crystal & symmetry & case & functional & remark & result \\
\hline
half-Heusler CuMgSb (110) surface & F-43m & CuMgSb termination above CuMgSb & r²SCAN & - & out-of-plane displacement of outer magnesium atoms (positive away from the slab centre) -0.06 Å; out-of-plane displacement of outer copper atoms (positive away from the slab centre) -0.13 Å; out-of-plane displacement of outer antimony atoms (positive away from the slab centre) 0.11 Å \\
Pr6RuBr10 & P-1 & (001) surface, ending in Br over Br, Br and Pr & r²SCAN+rVV10 & 4f levels left out & directionally averaged tensile surface stress 0.1 N/m \\
CoHfP (001) surface & Pnma & Co termination above P & r²SCAN & - & surface energy per unit area 2.29 J m⁻² \\
MgB2C2 & Cmce & Mg vacancy, site 8f at 0 0.22 0.49 & HSE & - & (-1/0) defect level above the top of the valence band 0.06 eV; (-1/0) defect level below the bottom of the conduction band 1.83 eV; (-2/-1) defect level above the top of the valence band 0.22 eV; (-2/-1) defect level below the bottom of the conduction band 1.67 eV \\